According to PBEsol, Sc4AgNi2Li [R-3m] has an average volume per atom of 17 A^3/atom.
According to r2SCAN, Cu₆Ta₇ [R3̄m] has an average volume per atom of 15 A^3/atom.
At the r2SCAN level, ZnCoFe [P6₃/mmc] shows an average volume per atom of 12 A^3/atom.
According to r²SCAN+SOC, Y4AsP2Se [P2/m] has an average volume per atom of 24 A^3/atom.
At the r2SCAN level, Co3Ni5Ge4 [P3m1] (remark: doubtful: the cells may be in different spin or electronic states, so their differences needn't come from the stated change) shows an average volume per atom of 11 A^3/atom.
At the PBEsol level, Zn₂Co₃ [P4/mmm] shows an average volume per atom of 11 A^3/atom.
According to PBEsol, Au₂CdBaAs₂ [P3̄m1] has an average volume per atom of 23 A^3/atom.
According to PET-OMat-S (machine-learned potential), ZnNiSi₆N₆ [Fm3̄m] has an average volume per atom of 29 A^3/atom.
According to PET-OMat-S (machine-learned potential), ordered ZnS₀.₂₅Te₀.₇₅ [P3m1] has an average volume per atom of 27 A^3/atom.
At the PBEsol level, Al₃Ni₂Ru₄Ti₃ [P3̄m1] (P-3m1 order with 67% unlike pairs) shows an average volume per atom of 13 A^3/atom.
According to PET-OMat-S (machine-learned potential), Y₄SeO₂ [R3̄m] (+1% biaxial strain in the (11-20) plane) has an average volume per atom of 20 A^3/atom.
At the r2SCAN level, LiGe₂P₃ [Cc] shows an average volume per atom of 20 A^3/atom.